Calculated properties

pristine Si(100) in the p(2×2) buckled-dimer reconstruction after an uptake of 1.7 F atoms nm⁻², recoil ejection of F from the surface, kick along the outward normal to the F atom, which has 1 F-Si bond to the surface and is outermost, 1.18 nm² cell at 0 K, one trajectory after a recoil of 6.785 eV / r²SCAN molecular dynamics / F height change z(6.78 fs) − z(0) 0.53 angstrom / F height change z(14.93 fs) − z(0) 1.06 angstrom / F height change z(23.28 fs) − z(0) 1.50 angstrom / F height change z(35.69 fs) − z(0) 2.02 angstrom / F height change z(50.7 fs) − z(0) 2.54 angstrom / F height change z(67.66 fs) − z(0) 3.06 angstrom